Benchmark for TbNi2Ge2 (I4/mmm)

Lattice constant a: calculated: PBEsol 4.018 Å | experiment: 4.044 Å (CeAl2Ga2 type)
Lattice constant c: calculated: PBEsol 9.666 Å | experiment: 9.782 Å (CeAl2Ga2 type)